Rh [Fm-3m], H migration by the interstitial mechanism, no tunneling by PBEsol + harmonic transition-state theory on rescaled r2SCAN geometries and vibrations (remark: the same calculation in r2SCAN missed its lab check on activation energies) → log₁₀ D (D in m²/s) at 100 °C -13.9, log₁₀ D (D in m²/s) at 400 °C -10.5, log₁₀ D (D in m²/s) at 800 °C -9.0, Arrhenius activation energy E_a of diffusion at 400 °C 0.55 eV, common logarithm of the diffusion frequency factor D₀ in m²/s at 400 °C -6.4
titanium disilicide [#63], migration of the H interstitial, no tunneling, in the slowest direction, along [010] by PBEsol + harmonic transition-state theory on rescaled r2SCAN geometries and vibrations (remark: not checked against measurements; most of the impurity would be trapped at vacancies, so a measured diffusivity would be lower) → log₁₀ D (D in m²/s) at 100 °C -16.7, log₁₀ D (D in m²/s) at 400 °C -11.6, log₁₀ D (D in m²/s) at 800 °C -9.3, Arrhenius activation energy E_a of diffusion at 400 °C 0.85 eV, common logarithm of the diffusion frequency factor D₀ in m²/s at 400 °C -5.2